Computed values

BHF2(a) → BF2(a) + H(a) on the Rh(111) facet by optB88-vdW//rev-vdW-DF2 (remark: the same calculation in rev-vdW-DF2 missed its lab check; no saddle, as the path falls straight to the products; a reactant or product has no intact minimum) -> energy of the proposed path's top relative to the gas-phase reactant -0.27 eV
reaction O2* → 2 O* on Ru(0001) precovered with 2.0 tmm per nm², 1.02 nm² cell, tmm: trimethylenemethane by rev-vdW-DF2 (remark: this method missed its lab check on clean surfaces' barriers; any barrier to entering the layer is left out; no saddle, as the path falls straight to the products; the top lies below the separated reactants or products) -> energy of the proposed path's top relative to the gas-phase reactant -2.48 eV
reaction RuO2* → RuO* + O* on Al-terminated RuAl(100) precovered with 20.5 O per nm², periodic surface cell of 1.07 square nanometres by optB88-vdW//rev-vdW-DF2 (remark: the same calculation in rev-vdW-DF2 missed its lab check on clean surfaces' barriers; the layer has a lower arrangement that the search missed; the surface itself rearranges; the layer rearranges into a higher form than its reference, and a lower one may exist; may include a further rebuilding of the surface; no saddle, and the path may rise further) -> energy of the proposed path's top relative to the gas-phase reactant 0.21 eV
loss of one H from SiH3OC(CH3)(CHC(CH3)(O))* to form SiH2OC(CH3)(CHC(CH3)(O))* and H* on nickel (111) by optB88-vdW//rev-vdW-DF2 (remark: the same calculation in rev-vdW-DF2 missed its lab check; it probably has a faster way to split; no saddle was found on the path; further bonds break past the saddle) -> energy of the proposed path's top relative to the gas-phase reactant -0.94 eV
reaction CuCl* → Cu* + Cl* on Al-terminated θ-CuAl2(001) precovered with 21.9 Cu per nm², periodic surface cell of 1.46 square nanometres by rev-vdW-DF2 (remark: this method missed its lab check on clean surfaces' barriers; the layer has a lower arrangement that the search missed; the surface itself rearranges; the layer rearranges into a lower form than its reference; the layer is metastable; no saddle was found on the path; a reactant or product has no intact minimum; the top lies below the separated reactants or products) -> energy of the proposed path's top relative to the gas-phase reactant -3.22 eV
splitting of molecularly adsorbed I2 into 2 I adatoms on the Si-terminated PtSi(011) facet (axes ordered b < a < c) by r²SCAN+rVV10//rev-vdW-DF2 (remark: the same calculation in rev-vdW-DF2 missed its lab check; no saddle, as the path falls straight to the products; a reactant or product has no intact minimum) -> energy of the proposed path's top relative to the gas-phase reactant -2.83 eV
the reaction AlHI2* → AlI2* + H* on Mo(110) by optB88-vdW//rev-vdW-DF2 (remark: the same calculation in rev-vdW-DF2 missed its lab check; no saddle, as the path falls straight to the products; a reactant or product has no intact minimum; further bonds break past the saddle) -> energy of the proposed path's top relative to the gas-phase reactant -3.89 eV
reaction Br2* → 2 Br* on Al-terminated Al3Ti(110) by optB88-vdW//rev-vdW-DF2 (remark: the same calculation in rev-vdW-DF2 missed its lab check; no saddle, as the path falls straight to the products; a reactant or product has no intact minimum) -> energy of the proposed path's top relative to the gas-phase reactant -1.87 eV